First-principles data

Q: What does RPBE on r2SCAN geometries give for vacancy-mediated migration of Ta in OsAl [Pm-3m] (Al-substitutional, in a pair with V_Al, rich limits at Δμi = 0 or zero vacancy formation energy, whichever is reached first, without other compounds) (remark: the same calculation in r2SCAN missed its lab check; diffusion in real samples may be far faster)?
A: The Ea for diffusion, equilibrium cv, Os-rich is 6.71 eV and the Ea for diffusion, equilibrium cv, Al-rich is 7.44 eV.

Task: estimate the ωB97X-D3(BJ) result for the ligand-exchange pathway from PtH(CH₃)(CO)₂ + SiH₄ to PtH₂(CO)₂ + SiH₃CH₃ in the gas phase.
Answer: relative entropy ΔS of the singlet TS in step 1 of 2 at 298 K and 1 bar (separated reactants as zero) -146.7 J/(mol K) and ΔE_ZPE (separated reactants → transition state of singlet step 1 of 2) 4.9 kJ mol⁻¹

Q: What does ωB97M-V/SMD//B3LYP-D4 give for Si–Ge bond scission in aqueous SiH₂(OH)-GeH₃, a molecular model of SiGe, by H2O with the aid of H₃PO₄ (3 more waters included explicitly, 1 mol dm⁻³ etchant, proceeds directly with no adduct) (remark: this method missed its lab check)?
A: The ΔGRC relative to isolated reactants (T = 25 °C) is 20.5 kJ mol⁻¹, the Gibbs energy of the first transition state relative to the separated reactants (Si-O forms, Si-Ge breaks and 2 H transfers, 25 °C) is 98.2 kJ/mol, the ΔG of the intermediate vs. separated reactants (bond broken, new group bound to the center, 25 °C) is 74.9 kJ mol⁻¹ and the relative Gibbs energy of the post-reaction complex (25 °C, separated reactants as zero) is -67.2 kJ mol⁻¹.

Task: estimate the PW6B95-D3(BJ)//ωB97X-D3(BJ) result for the post-reactive complex for GeH₂Cl₂ + AlH₃ → GeH₃Cl + AlH₂Cl (ligand exchange, gas phase) (calculated as a singlet) (remark: not checked against measurements).
Answer: enthalpy at 298 K with respect to the infinitely separated reactants -143.1 kJ mol⁻¹

Q: What does DFT (r2SCAN) give for polar Pca2₁ Hf₀.₅Zr₀.₅O₂ with cation-site fractions of 6.25% Al and 6.25% Ta (film orientation (001), biaxial strain 0%, alloy model: one Hf₁₄Zr₁₄Al₂Ta₂O₆₄ SQS, domain state: single, tensor axes: 1 = long axis, 3 = P direction from the fluorite reference) (remark: not checked against measurements)?
A: The elastic modulus C11 is 301 GPa, the elastic modulus C22 is 387 GPa, the elastic modulus C33 is 391 GPa, the elastic modulus C23 is 129 GPa, the elastic modulus C13 is 84 GPa and the elastic modulus C12 is 112 GPa.

Q: What does PBEsol ΔSCF on HSE06 geometries give for a Hf atom (bonded to 6 O at 1.98 to 2.15 Å; 2.5 Å from the defect's centre; 1.2 Å into the amorphous HfO2 from the interface) at an O vacancy with added H (charge +3; 1.0 Å into the amorphous HfO2 from the interface) in a stack of amorphous HfO2 on amorphous InGaZn4O7 (remark: atoms' shifts narrowly missed their lab check; one small model of the interface; includes a wider rearrangement of the stack; atoms move off their sites; the passivant doesn't stay bonded at the defect; the frozen core made Hf's shifts 21% too large in test molecules)?
A: The Hf 4f core-level shift (CLS) referenced to the same atom in the defect-free cell is 0.27 eV, the Hf 4f ΔBE, initial-state part (with defect minus without, same atom) is 0.23 eV and the screening part of the defect-induced Hf 4f core-level shift (same atom, with vs. without the defect) is 0.04 eV.

Q: What does hybrid DFT (HSE06) give for the Hf_Al-Hf_Al associate in alpha-Al₂O₃ [R-3c] (charge 0, spin 1, about Ci symmetry, nucleus: Al with 6 O at 1.84 to 2.01 Å, 3.57 Å from the atom with the most spin, mean of 2 alike) (remark: the ground state is unsure; the isotropic part lacks core polarization)?
A: The ²⁷Al principal hyperfine constant Aii (smallest in magnitude) is 5.90 MHz, the intermediate-magnitude principal value of the ²⁷Al hyperfine tensor is 6.10 MHz and the largest-magnitude principal value of the ²⁷Al hyperfine tensor is 7.35 MHz.

Task: estimate the r2SCAN-D4//ωB97X-D3(BJ) result for the encounter complex in the gas-phase silyl-transfer reaction between YCl₃ and Si₂Cl₆ yielding Y(SiCl₃)Cl₂ and SiCl₄ (calculated as a singlet) (remark: not checked against measurements).
Answer: enthalpy at 298 K with respect to the infinitely separated reactants -55.7 kJ mol⁻¹

Q: What does harmonic transition-state theory on r2SCAN+rVV10//rev-vdW-DF2 give for SiH₃CH₃(ads) → SiH₂CH₃(ads) + H(ads) on iPr-dad-precovered (0.6 nm⁻²) Ni/Si-terminated NiSi(111) (1.54 nm² cell, iPr-dad: 1,4-diisopropyl-1,4-diazabutadiene) (remark: the same calculation in rev-vdW-DF2 missed its lab check on clean surfaces' barriers; an adsorbed state may be short-lived; the saddle is mainly another motion than the bond's breaking)?
A: The log₁₀ of the forward rate constant kf (s⁻¹) at 200 °C is 9.8, the log₁₀ of the forward rate constant kf (s⁻¹) at 300 °C is 10.1 and the log₁₀ of the forward rate constant kf (s⁻¹) at 400 °C is 10.3.

Task: estimate the RPBE at r2SCAN's lattice result for C on O's site in HfO2 [Pca21] (charge +3, at a 4-fold site of O, C1 symmetry, local vibrational mode: the 2nd highest of 2, an asymmetric O-C-O stretch) (remark: its lab check passed, but had no case like this).
Answer: ω_harm 965 cm-1

Task: estimate the ωB97M-V//ωB97X-D3(BJ) result for the gas-phase reaction SiCl₃F + HF → SiCl₂F₂ + HCl.
Answer: κ_Eck at 100 °C for the highest-lying TS 1.1, κ_Eck at 200 °C for the highest-lying TS 1, κ_Eck at 300 °C for the highest-lying TS 1 and κ_Eck at 400 °C for the highest-lying TS 1

Task: estimate the TASK result for an N vacancy near the heterointerface of Al₀.₅Ga₀.₅N grown pseudomorphically on GaN(0001) (depth 4.2 Å in GaN, interface 1 = Ga-polar (0001) GaN meeting Al₀.₅Ga₀.₅N, 4 Ga nearest neighbours) (remark: one site in one model; a metastable level in HSE06; the same calculation in HSE06 missed its lab check).
Answer: ε(+3/+2) − E_VBM, GaN 0.05 eV

Q: What does RPBE//rev-vdW-DF2 give for CH adsorbed on Si-terminated Mo3Si(110) precovered with 11.1 C per nm² (1.35 nm² cell) (remark: the same calculation in rev-vdW-DF2 missed its lab check on clean surfaces; the surface itself rearranges; the layer rearranges into a lower form than its reference; an adsorbed state may be short-lived; may include a further rebuilding of the surface)?
A: The ΔE_form (ref. CH₄(g) and H₂(g)) is 1.46 eV and the coverage-induced change in adsorption energy from the clean surface (positive if weaker) is -0.21 eV.

Q: What does hybrid DFT (HSE06) give for C on O's site with added H near the interface of amorphous Al2O3 on amorphous In3GaZn2O8 (0.3 Å into the amorphous Al2O3 from interface 1) (remark: one site in one model; not checked against measurements)?
A: The H binding energy at fixed charge state q = -1 (free-atom reference, positive = bound) is 3.87 eV.

Task: estimate the G0W0@r2SCAN + r2SCAN+rVV10 relaxation energies result for Rh_As in monoclinic As₂Se₃ [P2₁/c] (4e Wyckoff site, 3 Se neighbours, mean distance 2.42 Å) (remark: less sure for a partly filled d or f shell; not converged with the cell's size; not checked against measurements).
Answer: acceptor ionization energy (0/−1) 1.56 eV

Q: What does PBEsol on rescaled r2SCAN geometries give for a freestanding 0.98-nm-diameter nanowire oriented along the [0001] direction of Al₃Ir [P6₃/mmc] (wire stoichiometry Al₂₈Ir₁₀, 38 atoms in the 1D unit cell) (remark: partly reconstructed from the ideal cut; run without spin, though it may be magnetic)?
A: The N(EF) is 0.574 states/(eV atom).

Task: estimate the DFT-PBEsol result for the band of the symmetric Mo-F stretch of F bonded to three Mo (2 modes per cell) at the reacting site before the step WF4* → WF3* + F* (earlier: WF6 dissociates at its bond to F, then the fragment gives F to the face) on bare molybdenum (110) substrate (cell area 1.1 nm²) (remark: such values missed their lab check in r2SCAN+rVV10).
Answer: mean harmonic wavenumber weighted by IR intensity 410 cm-1

Q: What does TASK give for V_O near the interfaces of a Hf₀.₅Zr₀.₅O₂/SiO₂ bilayer on Si(001) (d = 0.1 Å into a-Hf₀.₅Zr₀.₅O₂ from the first SiO₂/Hf₀.₅Zr₀.₅O₂ interface (interface 2)) (remark: one site in one model; shallow levels aren't counted; the defect moves or rebonds away from this site; includes a wider rearrangement of the stack; a lower state of another sort isn't counted; a lower structure may be missing)?
A: The thermodynamically stable charge state with the Fermi level at the Si valence band maximum is 2 e and the stable charge state at the Si CBM is 0.00 e.

Task: estimate the RPBE on rescaled r2SCAN geometries result for a free-standing 0.36 nm thick (101) film of Ru2Al3 [I4/mmm] (6 atomic layers, both faces Al-terminated and cut 0.58 Å above the next Al layer, 300 K, current along [1-1-1]) (remark: not checked against measurements; partly reconstructed from the ideal cut).
Answer: ballistic Landauer conductance per width 1.58 G₀/nm, ballistic conductance per unit area 0.334 ×10¹⁵ S/m², ballistic G/A as a fraction of the bulk value 1.04 and (σ/τ)/(σ/τ)_bulk at equal constant τ 0.721

Task: estimate the r2SCAN on r2SCAN+rVV10 geometries result for the reaction Ge-S + HBr → Ge-Br + H-S of one molecule with one Ge-S bond in a-GeS₂ (one representative site, d(Ge–S) = 2.22 Å, ∠Ge–S–Ge = 106°, attacked Ge bound to 4 S, leaving S to 2 Ge) (remark: barely checked against measurements; a learned potential made the glass; probably about 0.2 eV too low, to judge by coupled cluster on molecules; the highest of 2 saddles).
Answer: relative TS energy ΔETS (w.r.t. the gas-phase reactant and guest-free glass) 0.98 eV and activation barrier ΔE‡ referenced to the molecule's most stable precursor state at the bond 1.01 eV

Q: What does DFT (r2SCAN) give for Os_Ga in cubic GaP (total magnetic moment 2 μB for q = -1 and 3 μB for q = -2) (remark: the spin is unsure; such values missed their lab check)?
A: The emission linewidth at 0 K for hole capture by the -2 charge state is 0.14 eV.

Task: estimate the PBEsol on HSE06 geometries result for the Mg_C-S_C associate in diamond (C) (charge +1, spin 1/2, about C3v symmetry, nucleus: C with 3 C at 1.47 to 1.59 Å and 1 Mg at 1.82 Å, with the most spin, mean of 3 alike).
Answer: ¹³C isotropic hyperfine parameter a_iso 21.4 MHz, dipolar ¹³C hyperfine coupling constant T (A∥ = a_iso + 2T) 18.2 MHz and Voronoi spin population of the atom 0.150 electrons

Task: estimate the hybrid DFT (HSE06) result for an interstitial O2 molecule in amorphous In-Ga-Zn oxide (In:Ga:Zn = 1:1:2) (at a site beside a void where it rests at charge 0 as a triplet O2 molecule, with O bonded to Zn at 2.38 Å, Zn at 2.41 Å, and O bonded to no metal, Fermi level at the conduction band minimum, against O2 gas) (remark: a learned potential made the glass; not checked against measurements, and a related check on crystals missed; without dispersion; one site in one model).
Answer: formation energy of the defect in the 0 charge state 1.80 eV, formation energy of the defect in the -1 charge state 1.18 eV and formation energy of the defect in the -2 charge state 0.41 eV

Q: What does PBE0-D3(BJ)//ωB97X-D3(BJ) give for the gas-phase ion-pair formation e⁻ + WO2(OtBu)2 → WO(OtBu)2⁺ + O⁻ + e⁻ (remark: not checked against measurements)?
A: The 0 K thermochemical limit for the reaction is 12.26 eV.